DFT results

At the rev-vdW-DF2 level, Al(CH3)2 adsorbed on Cu(111) shows a shortest bond from adsorbate Al to surface Cu of 2.58 Å, a Al-C bond length within the adsorbate of 1.98 Å and a C-H bond length within the adsorbate of 1.10 Å.

At the rev-vdW-DF2 level, AlH3(N(CH3)3) adsorbed on Al-terminated θ-CuAl2(001) shows a shortest bond from adsorbate Al to surface Cu of 2.61 Å, a shortest bond from adsorbate Al to surface Al of 2.65 Å, a shortest bond from adsorbate H to surface Al of 1.73 Å, a Al-N bond length within the adsorbate of 2.11 Å, a C-N bond length within the adsorbate of 1.48 Å and a longest Al-H bond length within the adsorbate of 1.82 Å.